Calculated properties

formula; space group; system; method; remark; result
ordered Hf0.5Zr0.5O2; Pc, no. 7; rhodium incorporated on the hafnium sublattice, total magnetization (μB): 2 for q = +1, 1 for q = 0; DD-r²SCAN; "the host also self-traps holes; such barriers missed their lab check, and real ones can be far lower"; hole capture barrier from Marcus theory (initial charge state 0) 0.05 eV
beta-gallium sesquioxide; C2/m, no. 12; complex formed by hafnium incorporated on the gallium sublattice and a gallium-site vacancy, 4-fold O-coordinated Ga site (mean distance 1.84 Å) and 4-fold O-coordinated Ga site (mean distance 1.84 Å), total magnetic moment 2 μB for q = 0 and 1 μB for q = -1; DD-r²SCAN; "it has rearranged away from the named sites; one charge is never the lowest (negative U); such barriers missed their lab check, and real ones can be far lower"; Marcus barrier height for electron trapping at the defect with charge 0 0.36 eV